Calculated properties

Sc$_2$Os (I4/mmm), compare: mixture; PBEsol against the same mixture relaxed again; PBEsol energy relative to the mixture of competing phases -11 meV atom⁻¹